DFT results

Crystal & Symmetry & Functional & Result & lab value \\
\hline
Sc$_5$Pt$_4$Al & P4/mmm & DFT-r2SCAN & orbital-resolved DOS at E$_F$ for Sc 3d (eV⁻¹ per Sc atom) 0.57; orbital-resolved DOS at E$_F$ for Pt 5d (eV⁻¹ per Pt atom) 0.27; orbital-resolved DOS at E$_F$ for Al 3p (eV⁻¹ per Al atom) 0.28 & - \\
La$_2$FeRu$_3$ & R-3m & DFT-r2SCAN & per-atom electron population of the occupied Ru(4d) states 7.3; band center ε_4d − E$_F$ of occupied Ru states -1.99 eV & - \\
Sc$_4$Pd$_3$Ga & R-3m & DFT-r2SCAN & reflectance at 450 nm 27 %; reflectance at 550 nm 38 %; reflectance at 633 nm 48 %; reflectance at 650 nm 50 % & - \\
Hg2PBr & Pmma & r2SCAN+rVV10 shifted to the HSE06 gap & calculated onset–gap separation (E$_{onset}$ − E$_{gap}$) 0.20 eV; direct absorption onset at α = 10 μm⁻¹ 2.57 eV; linear absorption coefficient (direct transitions, 589 nm) 0.61 per μm; ideal solar cell efficiency for a 0.5 μm thick absorber with direct absorption only 17.9 % & - \\
Pd$_6$Cu$_5$Te & Immm & DFT-r2SCAN & CIE 1976 lightness 81; CIE a* 0.00; colour coordinate b* 5; metric chroma C*$_{ab}$ 5 & - \\
YIn(BO$_3$)$_2$ & R-3 & DFT-r2SCAN & electric field gradient V$_{zz}$ at B 2.75 ×10²¹ V/m²; electric field gradient asymmetry η at the boron nucleus 0.00; absolute value of eQV_zz/h at the boron nucleus 2.70 MHz; highest-frequency B NQR line 1.35 MHz; electric field gradient V$_{zz}$ at O -6.57 ×10²¹ V/m²; electric field gradient asymmetry η at the oxygen nucleus 0.79 & - \\
ZrCuIn & F-43m & DFT-r2SCAN & reflectance at 450 nm 48 %; reflectance at 550 nm 51 %; reflectance at 633 nm 47 %; reflectance at 650 nm 47 % & - \\
PrMoO$_4$Cl & P2$_1$/c & DFT-r2SCAN & average electron effective mass 3.60 m₀ & - \\
Ba$_3$Hf$_2$Se$_7$ & Cmmm & r2SCAN+rVV10 & effective mass of electrons in the layer plane 0.17 m₀; electron DOS effective mass 0.64 m₀; effective DOS N$_c$ (T = 300 K) 1.3e+19 cm^-3; energy separation to the next conduction band 0.04 eV; m$_h$* 1.4 m₀; in-plane effective mass of holes 1.5 m₀ & - \\
Sr$_2$YbPaO$_6$ & R-3m & DFT-r2SCAN & μ_Yb 0.93 μ_B & - \\
Zn$_2$TeSe & I-42d & DFT-r2SCAN & r2SCAN gap without SOC 1.80 eV & ZnSe0.5Te0.5 (alloy, F-43m): band gap 2.3 eV \\
RbGaThBr$_6$ & P-31c & r2SCAN+rVV10 & average Bader charge of Rb 0.86 e; average Bader charge of Ga 0.70 e; average Bader charge of Th 2.45 e; average Bader charge of Br -0.67 e & - \\
Cs$_4$IrO$_4$ & C2/m & DFT-r2SCAN & elastic constant C$_{46}$ -0.8 GPa & - \\
GaGeSbSe & P3m1 & r2SCAN+rVV10 & bulk modulus 29 GPa & - \\
Ag$_2$Zn$_2$Sn & P4/mbm & DFT-r2SCAN & N(E$_F$) with SOC 0.32 per eV per atom & - \\
CaMgMnF$_6$ & P-31c & r2SCAN+U shifted to the HSE06 gap & direct absorption onset at α = 1 μm⁻¹ 7.50 eV; calculated onset–gap separation (E$_{onset}$ − E$_{gap}$) 1.43 eV; direct absorption onset at α = 10 μm⁻¹ 8.82 eV; linear absorption coefficient (direct transitions, 589 nm) 0.00 per μm; ideal solar cell efficiency for a 0.5 μm thick absorber with direct absorption only 0.0 % & - \\
Ca$_4$Au$_2$Ge & R-3m & DFT-r2SCAN & spectral width of the hyperbolic regime 0.00 eV; avg. Im ε$_{inter}$ for λ from 800 to 2500 nm 30 & - \\
HoPSeS$_3$ & P-1 & r2SCAN+rVV10 & valence-band density-of-states effective mass 4.2 m₀; hole effective density of states (Nv) at 300 K 2.2e+20 cm^-3; energy spacing of the two uppermost valence bands 0.30 eV & - \\
Cu$_2$Mg(PO$_4$)$_2$ & P1 & r2SCAN+U & net magnetic moment μ 0.00 Bohr magnetons per atom & - \\
ScTiAu6 & Pmm2 & DFT-r2SCAN & bulk modulus 148 GPa & - \\
Cs$_3$H$_2$I$_3$ & P-1 & DFT-HSE06 & calculated E$_g$^dir 4.91 eV; calculated band gap with SOC 4.64 eV; calculated smallest direct gap including spin–orbit coupling (SOC) 4.67 eV & - \\
Mg2NiCl6 & C2/m & r2SCAN+U+rVV10 & b-axis hole mass m$_h$,b 0.77 m₀; hole effective mass at 26° from [101] 36 m₀ & - \\
AgAuIn$_2$S$_4$ & I-42m & r2SCAN+rVV10 & E$_f$ -0.45 eV atom⁻¹ & - \\
BaAg$_4$In$_2$ & I4/mcm & DFT-r2SCAN & electric field gradient V$_{zz}$ at Ba 15.7 ×10²¹ V/m²; electric field gradient asymmetry η at the barium nucleus 0.00; absolute value of eQV_zz/h at the barium nucleus 89.7 MHz; highest-frequency Ba NQR line 44.8 MHz; electric field gradient V$_{zz}$ at Ag -5.08 ×10²¹ V/m²; electric field gradient asymmetry η at the silver nucleus 0.59 & - \\
NaTaSiO$_5$ & C2/c & r2SCAN shifted to the HSE06 gap & principal refractive index at 589 nm (axis close to the bc-plane normal) 1.82; n$_b$(589 nm) 1.83; 589 nm refractive index for polarization 3° off the c-axis 1.93 & - \\
Rb2YGaSi4O12 & C2/c & DFT-r2SCAN & per-atom electron population of the occupied Ga(4p) states 0.8; DOS-weighted average of E − E$_{VBM}$ over occupied Ga 4p states -3.98 eV; per-atom electron population of the occupied Si(3p) states 0.9; DOS-weighted average of E − E$_{VBM}$ over occupied Si 3p states -4.29 eV; per-atom electron population of the occupied O(2p) states 5.1; DOS-weighted average of E − E$_{VBM}$ over occupied O 2p states -2.47 eV & - \\
La2Mn2C2N & C2/m & DFT-r2SCAN & electric field gradient V$_{zz}$ at La 11.3 ×10²¹ V/m²; electric field gradient asymmetry η at the lanthanum nucleus 0.77; absolute value of eQV_zz/h at the lanthanum nucleus 56.2 MHz; highest-frequency La NQR line 11.3 MHz; electric field gradient V$_{zz}$ at Mn -2.98 ×10²¹ V/m²; electric field gradient asymmetry η at the manganese nucleus 0.11 & - \\
BaPdCuGa2 & P4/nmm & DFT-r2SCAN & Fermi-level density of states 0.47 per eV per atom & - \\
Ag$_5$Zn$_4$Ga$_2$ & C2/m & DFT-r2SCAN & per-atom electron population of the occupied Ga(4p) states 3.0; band center ε_4p − E$_F$ of occupied Ga states -3.83 eV & - \\
Sr2IrGa2 & C2/m & DFT-r2SCAN & elastic constant C$_{11}$ 57.7 GPa; elastic constant C$_{12}$ 31.1 GPa; elastic constant C$_{13}$ 28.7 GPa; elastic constant C$_{22}$ 73.7 GPa; elastic constant C$_{23}$ 48.4 GPa; elastic constant C$_{33}$ 91.0 GPa & - \\
W$_2$Rh$_3$Zn & P4/mmm & DFT-r2SCAN & nearest-neighbour Rh–Zn distance 2.63 angstrom; nearest-neighbour W–Rh distance 2.68 angstrom & - \\
Ta4Fe4Si7 & I4/mmm & DFT-r2SCAN & average Bader charge of Ta 1.05 e; average Bader charge of Fe -0.35 e; average Bader charge of Si -0.40 e & - \\